DFT results

DFT (LDA) gives wurtzite Al0.83Sc0.17N with La on 4.17% of the cation sites (stress-free, one quasi-random Al38Sc8La2N48 cell) a static permittivity perpendicular to c (at fixed strain) of 9.89 and a static permittivity along c (at fixed strain) of 12.29.
r²SCAN + defect scattering theory predicts that a Nb self-interstitial in Nb3Al (space group No. 223) (with one aluminum atom dislodged from its original site) (remark: not checked against measurements; the lattice has imaginary phonons in one or more functionals; may not be converged with the cell's size; less reliable, as a host atom has left its site; may depend on the cell's size) has a residual resistivity in the dilute limit of 72.3 μΩ cm per at.%.
r²SCAN+rVV10 gives one Co atom on free-standing pristine monolayer h-BN (where it lands, in a periodic sheet of 72 atoms) a highest filled level relative to the vacuum (on the atom's side) of -3.98 eV and a lowest empty level relative to the vacuum (on the atom's side) of -2.11 eV.
binary-encounter-Bethe (BEB) theory on Hartree-Fock orbitals with an ωB97M-V threshold gives gaseous Si(OH)3(OEt) (name: ethoxytrihydroxysilane) (remark: not checked against measurements) a total electron-impact ionization cross section at 100 eV of 13.9 Å², a total electron-impact ionization cross section at 200 eV of 11.7 Å², a total electron-impact ionization cross section at 500 eV of 7.21 Å² and a total electron-impact ionization cross section at 1000 eV of 4.45 Å².
harmonic transition-state theory on rev-vdW-DF2 gives SiHCl(a) → SiCl(a) + H(a) on the Rh(111) facet (remark: this method missed its lab check on barriers; the saddle is mainly another motion than the bond's breaking) a log10 of the forward rate constant in s⁻¹ (200 °C) of 10.5, a log10 of the forward rate constant in s⁻¹ (300 °C) of 10.9, a log10 of the forward rate constant in s⁻¹ (400 °C) of 11.1 and a log10 of the backward rate constant in s⁻¹ (300 °C, per site at unit coverages) of 4.4.
TASK gives an O vacancy near the interface of Hf0.5Zr0.5O2/SiO2 on Si(001) (2.2 Å into the amorphous SiO2 from interface 1, the upper (001) face of Si against SiO2, at a site bonded to 2 Si) (remark: one site in one model; shallow levels aren't counted) a stable charge across the gap of Si of 0.00 e.
PBE0-D3(BJ) predicts that the gas-phase reaction Mo(CO)5(py) → Mo(CO)5 + pyridine (py: pyridine) has a Mo-N distance to the leaving ligand in the reactant of 2.294 Å, a total Wiberg-Mayer bond order to the leaving ligand of 0.30, a relaxed force constant of the bond that breaks of 113 N/m, a Bader charge on the leaving ligand in the reactant of 0.07 e and an electronic dissociation energy to unrelaxed fragments of 148 kJ/mol.
rev-vdW-DF2 gives the reaction SiH2I* → SiHI* + H* on Si-terminated ZrSi2(021) (axes c < a < b) (remark: not checked against measurements) a reaction energy (each species adsorbed separately) of -0.33 eV.